At the rev-vdW-DF2 level, Nb3MoSe2Te6 (P3m1) (-0.5% uniaxial strain along [1-100]) shows a DOS near E$_F$ (about ±0.4 eV) of 0.686 states/eV per atom, a strain energy per atom of 0.217 meV per atom and a uniaxial stress (tension positive) of -0.414 GPa.

According to MVS, Ca$_3$W$_2$N$_6$ (I4/mmm) (under biaxial strain of +1% in the (001) plane) has a DOS near E$_F$ (about ±0.4 eV) of 0.072 states/eV per atom.

At the r2SCAN level, MgFe$_6$As$_4$ (P$\bar{6}$m2) shows a DOS near E$_F$ (about ±0.4 eV) of 0.764 states/eV per atom, a spin polarization around the Fermi energy of -45.48 % and a largest local spin magnetic moment μ$_{spin}$ of 2.374 Bohr magnetons.

At the PBEsol level, SnCu$_2$SeS$_2$ (C2/m) shows a DOS near E$_F$ (about ±0.4 eV) of 0.485 states/eV per atom.

According to BEEF-vdW, CuNiAl$_{12}$ (R$\bar{3}$) (-1.5% [11$\bar{2}$0] uniaxial strain, lateral dimensions fixed) has a DOS near E$_F$ (about ±0.4 eV) of 0.391 states/eV per atom.

At the r2SCAN level, Ca3Sc2HfO9 (P-3m1) (on the lattice of Ba3Sc2HfO9) shows a DOS near E$_F$ (about ±0.4 eV) of 0.723 states/eV per atom.

At the HISS level, Y$_3$ScGa$_2$Se$_6$ (Cm) (under biaxial strain of +1.6% in the (100) plane) shows a DOS near E$_F$ (about ±0.4 eV) of 0.390 states/eV per atom, a strain energy per atom of 4.241 meV per atom and a half-trace of the in-plane stress tensor (compression negative) of 1.709 GPa.

According to PBEsol, CaLa$_3$Pt$_2$Si$_2$ (Cm) has a DOS near E$_F$ (about ±0.4 eV) of 0.772 states/eV per atom and a ΔE vs. Pm order of 3.915 meV per atom.